one palladium atom on a free-standing, defect-free hexagonal BN monolayer was studied in r²SCAN+rVV10 (remark: this method missed its lab check), where its E_ads at the most favorable site, referenced to the isolated atom, positive for binding equals 1.29 eV, its saddle-point energy for passing through, measured from the free-atom limit equals 5.69 eV, its energy at the most stable site relative to bulk Pd equals 3.15 eV and its energy relative to bulk Pd at the transition state for passing through equals 10.13 eV.
An O atom (neighbours Zn at 1.85 Å (which has 3 O), Zn at 1.97 Å (5 O), In at 2.09 Å (5 O); 2.97 Å from the defect) at an O vacancy (charge +2; the missing O was bonded to 2 In, 1 Ga and 1 Zn; nearest metals Zn at 2.5 Å, In at 2.5 Å, Ga at 2.7 Å, In at 2.8 Å and Zn at 3.1 Å) in amorphous InGaZnO4 was studied in HSE06 ΔSCF on r²SCAN geometries (remark: not checked against measurements; a learned potential made the glass; without the cell's charged background, about 0.2 eV higher per unit of positive charge), where its O 1s BE shift vs. mean O BE of the defect-free film equals -0.33 eV.